Computed values

Task: estimate the BLYP result for As1 Ba1 Lu1 O6 Sr1 (space group F-43m, #216) (remark: doubtful: the cell and its end members may not have kept one structure).
Answer: formation energy referenced to the Fm-3m phases of Ba$_2$LuAsO$_6$ and Sr$_2$LuAsO$_6$ 5.478 meV per atom